When TS2 for cleavage of the Ta–O bond of the Ta2O5 model cluster TaO(OH)2-OTaO(OH)2 by HF in water (1 further explicit water, etchant at 1 mol/L, a path on which the metal first binds the new group; at this point: Ta-O breaks) is calculated with ωB97M-V/SMD//B3LYP-D4, the Wiberg bond order between the central Ta and the leaving O is 0.05, the IAO net charge q(Ta) of the central atom is 2.10 e and the IAO atomic charge on the departing O atom is -0.80 e.

We ran ωB97M-V/SMD//B3LYP-D4 on the first intermediate in the aqueous cleavage of the Ta-O bond of TaO(OH)2-OTaO(OH)2 (a cluster model of Ta2O5) by H3PO4 (1 further explicit water, etchant at 1 mol/L, a path on which the metal first binds the new group; at this point: with the bond whole and a new group other than water on the metal) and found that its Wiberg bond order between the central Ta and the leaving O is 0.70, its IAO net charge q(Ta) of the central atom is 2.00 e and its IAO atomic charge on the departing O atom is -0.82 e.